Computed values

The reaction Si-O + HCl → Si-Cl + H-O of one molecule with one Si-O bond in a-SiO₂ (normal density, bond-switching model) (at the transition state, at one 1.63 Å Si–O bond picked for a low product, with the attacked Si bonded to 4 O, and the leaving O to 2 Si at 130° to the bond) was studied in r²SCAN+rVV10 (remark: the glass is a bond-switching model), where its distance between the attacked Si and the leaving O equals 1.78 Å, its internuclear distance r between the attacked silicon and the chlorine of the attacking molecule equals 2.54 Å, its internuclear distance r from the transferred H to the Cl of the attacking molecule equals 1.73 Å and its distance d(O–H) between the leaving and transferred atoms equals 1.08 Å.